## CaNiCuP₂ (calcium nickel copper phosphide) [I4̄m2, tetragonal]
r²SCAN results
average QTAIM atomic volume of Ca: 12.2 Å3
average QTAIM atomic volume of Ni: 12.6 Å3
average QTAIM atomic volume of Cu: 12.0 Å3
average QTAIM atomic volume of P: 18.2 Å3

## Sc₂GaAlC (scandium gallium aluminum carbide) [P4/mmm, tetragonal]
r²SCAN results
11 component of the elastic stiffness tensor in Voigt notation: 251 GPa
12 component of the elastic stiffness tensor in Voigt notation: 18.9 GPa
13 component of the elastic stiffness tensor in Voigt notation: 67.5 GPa
33 component of the elastic stiffness tensor in Voigt notation: 238 GPa
44 component of the elastic stiffness tensor in Voigt notation: 105 GPa
66 component of the elastic stiffness tensor in Voigt notation: 75.2 GPa

## intermetallic Fr₂NaAu₂ [C2/c, monoclinic]
r²SCAN results
Au 5d partial density of states at the Fermi level per eV per Au atom: 0.017

## intermetallic SrIn₃ [P6₃/mmc, hexagonal]
r²SCAN results
bare intraband plasma frequency ħω_p: 5.17 eV
minimum unscreened plasma energy over polarizations: 4.59 eV
lowest bulk plasmon energy: 10.89 eV
−ε′/ε″ (633 nm): 0.92
solar absorptance α_s (opaque): 29 %
luminous transmittance of a 10 nm thick film: 25 %

## BaAg2SiSe2S2 [C2]
HSE06 results
calculated smallest direct band-gap energy E_g,dir: 1.83 eV
calculated band gap with SOC: 1.53 eV

## BaCaCuF₆ (barium calcium copper fluoride) [Imma, orthorhombic]
HSE06 results
calculated VBM–CBM gap: 4.74 eV

## ScBa₃Sb₂O₉ [P3̄m1, trigonal]
r²SCAN results
ρλ along the worst axis: 226 ×10⁻¹⁶ Ω m²

## BaSr₂CaSe₄ (barium strontium calcium selenide) [P2/m, monoclinic]
r²SCAN + SOC results
valence-band split-off energy: 0.40 eV
spin splitting of the valence band: 0.00 meV
spin-splitting coefficient α_VB: 0.00 eV Å
spin-orbit-induced spin splitting in the conduction band: 0.00 meV
conduction band spin splitting parameter α_c: 0.00 eV Å

## LiGdCr2O8 [I-4m2]
r²SCAN results
E_form: -2.36 eV per atom

## intermetallic Ti₂WAl [Fm3̄m, cubic]
r²SCAN results
3d-projected electron count per Ti site in the occupied bands: 2.9
centre of gravity of the occupied Ti 3d states with respect to the Fermi energy: -1.59 eV
5d-projected electron count per W site in the occupied bands: 5.2
centre of gravity of the occupied W 5d states with respect to the Fermi energy: -1.64 eV
3p-projected electron count per Al site in the occupied bands: 2.6
centre of gravity of the occupied Al 3p states with respect to the Fermi energy: -2.55 eV

## PuBrCl [P3m1, trigonal]
r²SCAN+rVV10 results
Re(ε) at 633 nm: 1.5
ε″(633 nm): 1.6

## Ag2SeO3 [P21/c]
r²SCAN results
average Bader charge of Ag: 0.67 e
average Bader charge of Se: 2.00 e
average Bader charge of O: -1.11 e

## MgN₂H₆I₂ [C2/m, monoclinic]
r²SCAN+rVV10 shifted to the HSE06 gap results
principal refractive index at 589 nm (11° from a): 1.80
RI at 589 nm (along b): 1.87
n at 589 nm along the indicatrix axis 12° from the crystallographic c axis: 1.88

## Ba3Pd7Sn2 [R-3m]
r²SCAN results
5p-projected electron count per Sn site in the occupied bands: 2.9
centre of gravity of the occupied Sn 5p states with respect to the Fermi energy: -3.46 eV

## Ir₄SiP [P4/mmm, tetragonal]
r²SCAN results
5d-projected electron count per Ir site in the occupied bands: 8.0
centre of gravity of the occupied Ir 5d states with respect to the Fermi energy: -3.10 eV
3p-projected electron count per Si site in the occupied bands: 2.8
centre of gravity of the occupied Si 3p states with respect to the Fermi energy: -5.10 eV
3p-projected electron count per P site in the occupied bands: 3.3
centre of gravity of the occupied P 3p states with respect to the Fermi energy: -6.42 eV

## Ti₂Te (titanium telluride) [Pnnm, orthorhombic]
r²SCAN results
E_form: -0.52 eV per atom

## RuPS [P2₁, monoclinic]
r²SCAN results
B/G: 1.44
longitudinal sound velocity v_L: 7.59 km/s
sound velocity v_T (shear mode): 4.55 km/s
average acoustic velocity: 5.04 km/s
Debye temp.: 607 K
minimum lattice thermal conductivity κ_min: 1.5 W/m-K

## CH3OSCl [P21/c]
r²SCAN+rVV10 results
Cl quadrupolar coupling magnitude: 58.1 MHz
highest nuclear quadrupole resonance frequency of chlorine: 29.1 MHz

## LaPd4Au2 [I4/mmm]
r²SCAN results
Pd–Pd nearest-neighbor distance: 2.74 angstrom
Au–Au nearest-neighbor distance: 2.75 angstrom
La–Pd nearest-neighbor distance: 2.89 angstrom

## NpGeBr6 [C2/m]
r²SCAN+rVV10 results
hole eff. mass (8° from [101]): 0.51 m0
hole eff. mass (8° from [101̄]): 1.8 m0
m_h* along b: 4.3 m0

## HfTi5N5 [C2/m]
r²SCAN results
principal component of the electric field gradient at the hafnium site: -4.09 ×10²¹ V/m²
electric field gradient asymmetry η at the hafnium nucleus: 0.55
Hf quadrupolar coupling magnitude: 334 MHz
highest nuclear quadrupole resonance frequency of hafnium: 69.2 MHz

## Ag3Mg4Mo6O24 [P-1]
r²SCAN results
modulus of rigidity: 26.0 GPa
Young's modulus E: 68.8 GPa
Poisson's ratio: 0.32
volumetric mass density: 4.29 g/cc
bulk modulus (K): 62.6 GPa
universal anisotropy: 0.66

## PbHgNpBr₆ (lead mercury neptunium bromide) [P3̄1c, trigonal]
r²SCAN+rVV10 results
Np–Br nearest-neighbor distance: 2.78 angstrom
Pb–Br nearest-neighbor distance: 3.02 angstrom
Hg–Br nearest-neighbor distance: 3.40 angstrom

## intermetallic LaRhAu [Pmma, orthorhombic]
r²SCAN results
E_form: -0.72 eV per atom

## SrYBi2 [R-3m]
r²SCAN+rVV10 results
E_form: -0.99 eV per atom

## intermetallic Cr₂NiRh [P4/mmm, tetragonal]
r²SCAN results
modulus of rigidity: 106 GPa
Young's modulus E: 264 GPa
Poisson's ratio: 0.24
volumetric mass density: 8.75 g/cc
bulk modulus (K): 169 GPa
universal anisotropy: 0.98

## intermetallic NbVZn₄ [F4̄3m, cubic]
r²SCAN results
4d-projected electron count per Nb site in the occupied bands: 4.9
centre of gravity of the occupied Nb 4d states with respect to the Fermi energy: -1.57 eV
3d-projected electron count per V site in the occupied bands: 4.1
centre of gravity of the occupied V 3d states with respect to the Fermi energy: -1.00 eV
3d-projected electron count per Zn site in the occupied bands: 9.9
centre of gravity of the occupied Zn 3d states with respect to the Fermi energy: -7.45 eV

## ZrRhAl [Pnma]
r²SCAN results
average QTAIM atomic volume of Zr: 14.4 Å3
average QTAIM atomic volume of Rh: 28.3 Å3
average QTAIM atomic volume of Al: 8.8 Å3

## CaInGe (calcium indium germanide) [C2/m, monoclinic]
r²SCAN results
11 component of the elastic stiffness tensor in Voigt notation: 86.2 GPa
12 component of the elastic stiffness tensor in Voigt notation: 24.6 GPa
13 component of the elastic stiffness tensor in Voigt notation: 33.7 GPa
22 component of the elastic stiffness tensor in Voigt notation: 99.9 GPa
23 component of the elastic stiffness tensor in Voigt notation: 39.7 GPa
33 component of the elastic stiffness tensor in Voigt notation: 64.6 GPa

## Cu₂La₂AsO₂Se [P4mm, tetragonal]
r²SCAN results
reflectivity for light of wavelength 450 nm: 24 %
reflectivity for light of wavelength 550 nm: 22 %
reflectivity for light of wavelength 633 nm: 18 %
reflectivity for light of wavelength 650 nm: 17 %

## NbS₂ (niobium sulfide) [P6̄m2, hexagonal]
r²SCAN+rVV10 results
4d-projected electron count per Nb site in the occupied bands: 4.0
3p-projected electron count per S site in the occupied bands: 4.4
centre of gravity of the occupied S 3p states with respect to the Fermi energy: -3.20 eV

## C₁₆H₁₄CaO₈ [C2/c, monoclinic]
r²SCAN+rVV10 results
44 component of the elastic stiffness tensor in Voigt notation: 3.8 GPa
55 component of the elastic stiffness tensor in Voigt notation: 8.3 GPa
66 component of the elastic stiffness tensor in Voigt notation: 9.1 GPa
15 component of the elastic stiffness tensor in Voigt notation: -10.2 GPa
25 component of the elastic stiffness tensor in Voigt notation: 0.6 GPa
35 component of the elastic stiffness tensor in Voigt notation: -6.4 GPa